crystal & symmetry & system & method & remark & result \\
\hline
BaSrTi2O6 & P4mm & -1.6% uniaxial strain along [110] & PET-MAD-S 1.6+D3(BJ) (machine-learned potential) & - & strain energy per atom 2.816 meV/atom; σ_uniaxial (tensile > 0) -4.627 GPa \\
NiFe & R-3m & uniaxial strain ε = -1% along [0001] & EAM (force field) & - & strain energy per atom 0.947 meV/atom; σ_uniaxial (tensile > 0) -2.719 GPa \\
GdRuNiSi2 & I-4m2 & +2.25% uniaxial deformation along [001], cell otherwise fixed & SevenNet-l3i5 (machine-learned potential) & - & strain energy per atom 4.765 meV/atom; σ_uniaxial (tensile > 0) 4.055 GPa \\
rhombohedral KNbO3 & R3m & -2.4% uniaxial strain along [11-20] & PBE & - & strain energy per atom 2.560 meV/atom; σ_uniaxial (tensile > 0) -2.813 GPa \\
WMo3S4Se4 & P3m1 & biaxial ε∥ = +2%, (0001) plane & PBE+D3(BJ) & - & strain energy per atom 10.93 meV/atom; direction-averaged in-plane stress σip (positive for tension) 4.733 GPa \\
Na12Au2CuAgO8 & Amm2 & biaxial ε∥ = -3%, (001) plane & PBE & - & strain energy per atom 9.866 meV/atom; direction-averaged in-plane stress σip (positive for tension) -3.071 GPa \\
TaVO5 & Pnma & biaxial ε∥ = -1.2%, (001) plane & r²SCAN & - & strain energy per atom 2.778 meV/atom; direction-averaged in-plane stress σip (positive for tension) -2.093 GPa \\
In4P2AsSb & P-4m2 & -1.5% biaxial strain in the (001) plane & PW91 & - & strain energy per atom 3.516 meV/atom; direction-averaged in-plane stress σip (positive for tension) -1.149 GPa \\
NaLiSn4As4 & P2/m & -0.8% biaxial strain in the (001) plane & PET-OMAD-S (machine-learned potential) & - & strain energy per atom 0.967 meV/atom; direction-averaged in-plane stress σip (positive for tension) -0.841 GPa \\
BeZn2 & Amm2 & biaxial ε∥ = +0.5%, (100) plane & MACE-MPA-0 (machine-learned potential) & - & strain energy per atom 0.231 meV/atom; direction-averaged in-plane stress σip (positive for tension) 0.602 GPa \\
rutile TiO2 & P42/mnm & +3% shear strain between [001] and [100] & Buckingham (force field) & - & strain energy per atom 3.491 meV/atom; shearing stress (τ) 3.679 GPa \\
W5MoN6 & Imm2 & biaxial ε∥ = +3%, (001) plane & PET-OMAD-S (machine-learned potential) & - & strain energy per atom 33.26 meV/atom; direction-averaged in-plane stress σip (positive for tension) 18.07 GPa \\
Cd3MnAs2I2 & P3m1 & +2% uniaxial deformation along [1-100], cell otherwise fixed & MACE-MPA-0 (machine-learned potential) & - & strain energy per atom 1.302 meV/atom; σ_uniaxial (tensile > 0) 0.747 GPa \\
AlB5N6 & P3m1 & uniaxial strain ε = -2% along [1-100] & PET-OMat-S+D3(BJ) (machine-learned potential) & - & strain energy per atom 5.909 meV/atom; σ_uniaxial (tensile > 0) -14.42 GPa \\
beta-Si3N4 & P63/m & +2.4% uniaxial strain along [0001] & MACE-MPA-0 (machine-learned potential) & - & strain energy per atom 8.150 meV/atom; σ_uniaxial (tensile > 0) 10.10 GPa \\
Sn2STe & Cm & -3% uniaxial strain along [100], other dimensions held & PW91 & - & strain energy per atom 5.897 meV/atom; σ_uniaxial (tensile > 0) -2.400 GPa \\
Pd2SeTe & P-6m2 & biaxial ε∥ = +1%, (0001) plane & PET-MAD-S 1.6 (machine-learned potential) & - & strain energy per atom 1.631 meV/atom; direction-averaged in-plane stress σip (positive for tension) 1.259 GPa \\
NbWMo2S8 & Cm & uniaxial strain ε = -1.2% along [010] & GFN1-xTB (tight binding) & - & strain energy per atom 1.142 meV/atom; σ_uniaxial (tensile > 0) -1.856 GPa \\
ZnGeO3 & C2/c & uniaxial strain ε = +2.4% along [001] & PET-OMat-S (machine-learned potential) & - & strain energy per atom 1.704 meV/atom; σ_uniaxial (tensile > 0) 1.784 GPa \\
GaAl2As3 & P3m1 & biaxial ε∥ = +1.5%, (0001) plane & r²SCAN & - & strain energy per atom 5.366 meV/atom; direction-averaged in-plane stress σip (positive for tension) 2.448 GPa \\
Li7Mn4CoO12 & C2 & +1% biaxial strain in the (001) plane & PET-OMat-S (machine-learned potential) & not the ground state & strain energy per atom 1.692 meV/atom; direction-averaged in-plane stress σip (positive for tension) 3.021 GPa \\
MnFeNi2 & I-4m2 & biaxial ε∥ = +2.4%, (001) plane & MEAM (force field) & not the ground state & strain energy per atom 7.728 meV/atom; direction-averaged in-plane stress σip (positive for tension) 4.122 GPa \\
Ti2GeSi3 & C2 & -4.5% biaxial strain in the (001) plane, other dimensions held & PBEsol & doubtful & strain energy per atom 75.23 meV/atom \\
ZrTiSe4 & - & two-dimensional crystal, under an in-plane biaxial strain of +1% & GFN1-xTB (tight binding) & - & strain energy per atom 1.015 meV/atom; average in-plane stress (tensile positive) 0.426 N/m \\